First-principles data

At the DFT (r2SCAN) level, intermetallic Sr₃Au₂Ga₉ in Immm, orthorhombic shows a perceptual lightness L* of 83, a colour parameter a* of -1, a b* (CIELAB color) of -1 and a C*_ab of 1.
According to DFT (r2SCAN), BaCrSe2F in P21/m has a Pugh's ratio B/G of 1.96, a longitudinal sound velocity of 4.19 km/s, a transverse acoustic velocity of 2.31 km/s, an average sound velocity of 2.57 km/s, a Debye characteristic temperature of 269 K and a κ_L,min of 0.60 W/m-K.